Formula; Symmetry; Case; Theory; Remark; net spin within the atom's Voronoi cell [electrons]
diamond cubic Si; Fd-3m; substitutional Mn impurity, charge +1, spin 1, about Td symmetry, nucleus: Mn with 4 Si at 2.48 to 2.49 Å, part of the defect and with the most spin; DD-PBE0 on HSE06 geometries; may be spin-contaminated; 3.622